With AM05, we obtain for W4Cr (No. 166) (-3% isotropic strain within the (11-20) plane) a N(E) within ~0.2 eV of EF of 0.552 states/eV per atom.
With optB88-vdW, we obtain for ZrHg3 (Pm-3m) a N(E) within ~0.2 eV of EF of 0.812 states/eV per atom.
Calculations on MnFePd3Ni3 (No. 25) with PBEsol yield a N(E) within ~0.2 eV of EF of 0.720 states/eV per atom, a spin polarization ratio near the Fermi energy of -37.25 % and a largest local spin magnetic moment μ_spin of 3.596 μ_B.
With PBEsol, we obtain for NbTiCSi (No. 123) a N(E) within ~0.2 eV of EF of 0.449 states/eV per atom and a mean carrier speed at the Fermi energy of 4.822 10⁵ m/s.
Calculations on HfMnC (No. 119) (keeping the NbMnC lattice) with PBEsol yield a N(E) within ~0.2 eV of EF of 0.810 states/eV per atom.
With LAK, we obtain for Nb3CN2 (Immm) a N(E) within ~0.2 eV of EF of 0.410 states/eV per atom.
With PBE, we obtain for hexagonal close-packed Ru (-0.5% isotropic strain within the (0001) plane) a N(E) within ~0.2 eV of EF of 0.767 states/eV per atom and a mean carrier speed at the Fermi energy of 7.101 10⁵ m/s.
With PBE+D3(BJ), we obtain for Al2NP (No. 115) a N(E) within ~0.2 eV of EF of 0.084 states/eV per atom.
Calculations on ZnWO3 (R-3c) (+0.5% uniaxial strain along [11-20]) with PBEsol yield a N(E) within ~0.2 eV of EF of 0.409 states/eV per atom, a strain energy of 0.182 meV atom⁻¹ and a uniaxial tensile stress (negative in compression) of 1.245 GPa.
With PBEsol, we obtain for CeAuSn (No. 186) (uniaxial strain ε = +1% along [0001]) (remark: doubtful) a N(E) within ~0.2 eV of EF of 2.085 states/eV per atom.
With r²SCAN+rVV10, we obtain for CuSn (No. 191) (+2.4% isotropic strain within the (0001) plane) a N(E) within ~0.2 eV of EF of 0.369 states/eV per atom, a strain energy of 5.159 meV atom⁻¹ and an average in-plane stress (σxx + σyy)/2 (tensile > 0) of 1.630 GPa.
Calculations on NbMoSe2Te2 (No. 187) with LDA yield a N(E) within ~0.2 eV of EF of 0.587 states/eV per atom.
With MS2, we obtain for LiZr2S4 (C2/m) (-3.6% biaxial strain in the (100) plane) a N(E) within ~0.2 eV of EF of 0.281 states/eV per atom.
Calculations on PbSi3C2Ge2 (No. 156) with r2SCAN (remark: doubtful: the k-mesh, or the interpolation on it, may be too coarse) yield a N(E) within ~0.2 eV of EF of 0.153 states/eV per atom.
With PBEsol, we obtain for Co4TaZrSi4 (C2/m) a N(E) within ~0.2 eV of EF of 0.486 states/eV per atom.
With PBE, we obtain for CrVPt2Cd2 (No. 160) (remark: not the ground state) a N(E) within ~0.2 eV of EF of 1.057 states/eV per atom, a spin polarization ratio near the Fermi energy of 49.73 % and a largest local spin magnetic moment μ_spin of 3.508 μ_B.
With r2SCAN, we obtain for Ti2CuAl (Cmmm) (at 2 GPa) a N(E) within ~0.2 eV of EF of 0.912 states/eV per atom and a mean carrier speed at the Fermi energy of 3.228 10⁵ m/s.
Calculations on ordered In0.5Ga0.5As (No. 166) (keeping the InGaSb2 lattice) with LDA yield a N(E) within ~0.2 eV of EF of 0.734 states/eV per atom and a mean carrier speed at the Fermi energy of 6.586 10⁵ m/s.
Calculations on MnCo2Ni (No. 99) with WC yield a N(E) within ~0.2 eV of EF of 1.480 states/eV per atom, a mean carrier speed at the Fermi energy of 2.012 10⁵ m/s, a spin polarization ratio near the Fermi energy of 5.65 % and a largest local spin magnetic moment μ_spin of 1.686 μ_B.
With PBE, we obtain for LaMnCoGe2 (I-4m2) (remark: not the ground state; doubtful) a N(E) within ~0.2 eV of EF of 0.815 states/eV per atom, a spin polarization ratio near the Fermi energy of -16.39 % and a largest local spin magnetic moment μ_spin of 2.715 μ_B.
Calculations on Pd2Ni2SiGe3 (No. 6) (-2% isotropic strain within the (001) plane) with r²SCAN+rVV10 yield a N(E) within ~0.2 eV of EF of 0.331 states/eV per atom.
With PBE, we obtain for Hf2Ni2GeSi3 (No. 6) (uniaxial strain ε = +2% along [100]) a N(E) within ~0.2 eV of EF of 0.532 states/eV per atom, a strain energy of 2.511 meV atom⁻¹ and a uniaxial tensile stress (negative in compression) of 2.120 GPa.
Calculations on Ta3Zr2NbN3 (Cm) (+0.5% biaxial strain in the (001) plane) with r2SCAN yield a N(E) within ~0.2 eV of EF of 0.309 states/eV per atom, a strain energy of 0.981 meV atom⁻¹ and an average in-plane stress (σxx + σyy)/2 (tensile > 0) of 2.207 GPa.
With rev-vdW-DF2, we obtain for NiPdGeSi (Pm) a N(E) within ~0.2 eV of EF of 0.255 states/eV per atom.
With PBEsol, we obtain for Sn3Ge2C (No. 156) a N(E) within ~0.2 eV of EF of 0.305 states/eV per atom.
Calculations on CaGa2H2 (P-3m1) with r2SCAN yield a N(E) within ~0.2 eV of EF of 0.043 states/eV per atom.
With revTPSS, we obtain for PbSi3CGe3 (No. 25) (+2% isotropic strain within the (100) plane) a N(E) within ~0.2 eV of EF of 0.207 states/eV per atom.
With LDA, we obtain for zincblende HfN a N(E) within ~0.2 eV of EF of 0.313 states/eV per atom, a mean carrier speed at the Fermi energy of 7.485 10⁵ m/s and an energy difference ΔE vs. the rock salt (B1) structure of 407.1 meV atom⁻¹.
With TPSS, we obtain for NaGe2 (P-3m1) (on the lattice of SrGe2) a N(E) within ~0.2 eV of EF of 0.454 states/eV per atom and a mean carrier speed at the Fermi energy of 5.074 10⁵ m/s.
Calculations on ZrTi3NbN5 (No. 107) (-3% isotropic strain within the (001) plane) with r2SCAN yield a N(E) within ~0.2 eV of EF of 0.319 states/eV per atom, a strain energy of 41.94 meV atom⁻¹ and an average in-plane stress (σxx + σyy)/2 (tensile > 0) of -23.61 GPa.
Calculations on InGaNAs (No. 156) with rSCAN yield a N(E) within ~0.2 eV of EF of 0.088 states/eV per atom.
Calculations on MoRe3 (No. 139) with PBEsol yield a N(E) within ~0.2 eV of EF of 0.793 states/eV per atom, a mean carrier speed at the Fermi energy of 7.054 10⁵ m/s and a structural energy difference relative to the Pmm2 form of -1.98 meV atom⁻¹.